Simulation summary

A surface Hf atom (bonded to 3 O and 4 F, and to N of the adsorbate; 2.6 Å below the adsorbate-free surface's top heavy atom) beside intact adsorbed Hf(NMe2)4 on am-HfO₂ with a surface F concentration of 6.7 at./nm² (coverage 0.84 per nm²) was studied in HSE06 ΔSCF on r²SCAN+rVV10 geometries (remark: its lab check passed, but had no case like this; one small patch, and a learned potential made the glass; the surface is metastable, as it has a lower form; less sure for a transition metal in a compound), where its Hf 4f7/2 binding energy shift relative to the substrate peak equals 0.67 eV.